Simulation summary

| formula | system | theory | remark | average ICOHP between added N and its bonded P neighbors (2 in all, at least one more than 0.6 Å above it) [eV] | mean nitrogen–phosphorus bond order from ICOBI for added nitrogen that is 2-fold coordinated by phosphorus and sits over 0.6 Å below at least one of those atoms |
|---|---|---|---|---|---|
| initially bare InP(110), after adsorbing 4.1 N per nm² | 1.47 nm² cell | r2SCAN+rVV10 | a rebuilt layer, which a real surface needn't reach; from a provisional projection | -10.15 | 1.03 |